Simulation summary

formula  symmetry  theory  shear modulus μ [GPa]  modulus of elasticity in tension [GPa]
Ni2O9V4  Cc  r2SCAN+rVV10  81  216
AgSc2Si2  P4/mbm  r2SCAN  68  167
Zn7Ru(O2)8  R-3  r2SCAN  75  196
Zn3N4Se  Pmn21  r2SCAN  81.4  209
PdCu4  P42/m  r2SCAN  52  142
GdNi  Cmcm  r2SCAN  21  58
S6Ta2V  Cm  r2SCAN+rVV10  31  77
ordered Rb0.25Na0.75Li3GeO4  I4/m  r2SCAN  36  93
lithiowodginite (LiO8Ta3)  -  r2SCAN  69  174
ErGaPt  Pnma  r2SCAN  35  95
Nb9RhS20  P-1  r2SCAN+rVV10  30  72
CdHg2STe2  Cc  r2SCAN+rVV10  14  38
hexagonal tungsten bronze-type aluminum fluoride  -  r2SCAN  67  139
Co3In2O8  C2/m  r2SCAN  76  203
IrLi3O4  Cmmm  r2SCAN  57  144
Sr2Zn3Ge  Fmmm  r2SCAN+rVV10  27  68